{"formula": "PbSiGe2", "sg": "Pmn2_1", "case": "(100) surface, 6.3 Å film", "xc": "PBE", "specific surface energy [J/m^2]": 0.54}
{"formula": "cadmium indium selenide", "sg": "I-42m", "case": "(101) surface, 10.6 Å film", "xc": "optB86b-vdW", "remark": "doubtful: it includes the strain energy of another functional's geometry", "specific surface energy [J/m^2]": 0.57}
{"formula": "Na4SSe", "sg": "P4/mmm", "case": "(101) surface, 3.8 Å film", "xc": "PBE+D3(BJ)", "remark": "doubtful: it includes the strain energy of another functional's geometry", "specific surface energy [J/m^2]": 0.39}
{"formula": "chalcopyrite CuGaS2", "sg": "I-42d", "case": "(110) surface, 5.6 Å film", "xc": "PBEsol+D3", "remark": "doubtful: it includes the strain energy of another functional's geometry", "specific surface energy [J/m^2]": 0.86}